First-principles data

Formula  System  Theory  Entropy relative to the separated reactants at 298 K and 1 bar [J/(mol K)]  Σq_Hirshfeld (atoms of reactant 1) [e]
pre-reaction complex of the gas-phase protolysis Al(CH$_{3}$O)$_{2}$F + CH$_{3}$OH → Al(CH$_{3}$O)$_{3}$ + HF  spin-zero state  ωB97X-D3(BJ)  -156.6  -0.31